Q: What does r2SCAN+rVV10 give for SnGe₂Si (101) [I-42d]?
A: The surface energy is 1.2 J/m2.

Q: What does DFT (r2SCAN) give for the (100) surface of Au2InGa [P21/m]?
A: The surface energy is 0.6 J/m2.

Q: What does DFT (r2SCAN) give for Ba₅Sb₃ (11-21) [P6₃/mcm]?
A: The surface energy is 0.5 J/m2.

Q: What does r2SCAN+rVV10 give for wurtsalt ZnZrN₂ (10-11) [P3m1] (remark: may be polar)?
A: The surface energy is 1.9 J/m2.